DFT results

## PtTaN2 (P63/mmc)
r2SCAN meta-GGA results
net spin moment: 0.00 μB/atom

## ordered ScHf0.5Ti0.5N2 (R-3m)
DFT (PBEsol) results
net spin moment: 0.00 μB/atom

## Na2CuAsSe2S2 (C2)
r2SCAN meta-GGA results
net spin moment: 0.00 μB/atom

## Cu2HgSiTe4 (I-42m)
HSE06+D3 results
net spin moment: 0.00 μB/atom